[PET-MAD-S 1.6 (machine-learned potential)] Mo₃N₄W [P-3m1], uniaxial [0001] strain of -2.25%: energy difference ΔE with respect to the unstrained lattice = 7.721 meV atom⁻¹, uniaxial stress (tension positive) = -10.92 GPa
[PBE+D3] high quartz (O₂Si), uniaxial [0001] strain of +1% (remark: doubtful): mh* (harmonic average over directions) = 2.531 mₑ
[PET-MAD-S 1.6 (machine-learned potential)] ScBN2 [R3m] (remark: without LO-TO splitting): top zone-centre optical mode = 1029 cm^-1
[GW (G₀W₀@PBE)] wurtzite AlSb [P6₃mc]: calculated bandgap = 1.44 eV [experimental value: AlSb (F-43m): band gap 1.58 eV (indirect)]
[PBE+U] MnO₆Se₂ [P2₁/c]: net spin moment = 0.33 μB/atom
[PBEsol+U] MgO₂Zn [P3m1], under 6 GPa: calculated bandgap = 2.28 eV [experimental value: Mg0.5Zn0.5O (alloy): band gap 4.5 eV (film, metastable solid solution)]
[PBEsol] HgCd2SeTe2 [Imm2]: formation enthalpy = -0.33 eV atom⁻¹
[LDA (VWN)] I₂Te [P4₂/mnm]: calculated bandgap = 0.47 eV
[r2SCAN] CuCdGaO3 [P3m1], at 8 GPa: lattice parameter a = 3.018 Å, unit cell dimension c = 8.074 Å, density = 7.655 g cm⁻³, average nearest-neighbor distance = 2.077 Å, shortest O–neighbor distance in the first coordination shell = 1.983 Å, longest center-to-vertex distance in the O coordination polyhedron = 2.262 Å
[SCAN] Ge₃Si₂Sn₃ [Cm], under 4.5 GPa: total DOS at the Fermi energy = 0.016 states/eV per atom
[PBE] TiSnS4, sheet: ionisation energy = 6.42 eV
[PET-MAD-S 1.6 (machine-learned potential)] TaWSi4 [Cmmm], -1.5% uniaxial strain along [001] (remark: without LO-TO splitting): top zone-centre optical mode = 388 cm^-1
[r²SCAN+rVV10] HfO₄V [Cmmm], uniaxial [100] strain of +0.8% (remark: doubtful: the gap is so narrow that the bands may be crossed or inverted): calculated bandgap = 0.13 eV
[PBE] Al₃Cu₂ [P-3m1], -1.6% (0001) biaxial strain: lattice strain perpendicular to the (0001) planes = 0.734 %
[PET-OMat-S (machine-learned potential)] Co₅Fe₉Ni₂ [P4/mmm], uniaxial [100] strain of -2.4%: energy difference ΔE with respect to the unstrained lattice = 1.724 meV atom⁻¹, uniaxial stress (tension positive) = -2.026 GPa
[MACE-MPA-0 (machine-learned potential)] CrMo₂N₃ [R32]: Debye characteristic temperature from elastic data = 693.9 K